Compound & Case & Theory & Remark & Result \\
\hline
5-layer stack of WS2 in AbA BcB CaC AcA BaB stacking & anion positions in capital letters, lowest atomic plane first & rev-vdW-DF2 & not checked against measurements & site-averaged electrostatic potential difference φ_2 − φ_1 (layers indexed bottom to top) -52.3 mV; site-averaged electrostatic potential difference φ_3 − φ_2 (layers indexed bottom to top) -61.1 mV; site-averaged electrostatic potential difference φ_4 − φ_3 (layers indexed bottom to top) -0.1 mV; site-averaged electrostatic potential difference φ_5 − φ_4 (layers indexed bottom to top) 52.4 mV \\
a 5-layer stack of MoS2 in AbA BaB AcA CaC AcA stacking & sites lettered from the bottom, anions in capitals & optB86b-vdW & not checked against measurements & site-averaged electrostatic potential difference φ_2 − φ_1 (layers indexed bottom to top) 7.6 mV; site-averaged electrostatic potential difference φ_3 − φ_2 (layers indexed bottom to top) -56.8 mV; site-averaged electrostatic potential difference φ_4 − φ_3 (layers indexed bottom to top) -1.3 mV; site-averaged electrostatic potential difference φ_5 − φ_4 (layers indexed bottom to top) -7.7 mV \\
5-layer stack of WSe2 in AbA BcB AbA BcB CbC stacking & anion positions in capital letters, lowest atomic plane first & r²SCAN+rVV10 & not checked against measurements & site-averaged electrostatic potential difference φ_2 − φ_1 (layers indexed bottom to top) -38.9 mV; transferred electron density Δn from layer 1 (lower) to layer 2 (upper) 1.36 ×10¹² cm⁻²; site-averaged electrostatic potential difference φ_3 − φ_2 (layers indexed bottom to top) 46.7 mV; transferred electron density Δn from layer 2 (lower) to layer 3 (upper) -1.48 ×10¹² cm⁻²; site-averaged electrostatic potential difference φ_4 − φ_3 (layers indexed bottom to top) -47.6 mV; transferred electron density Δn from layer 3 (lower) to layer 4 (upper) 1.47 ×10¹² cm⁻² \\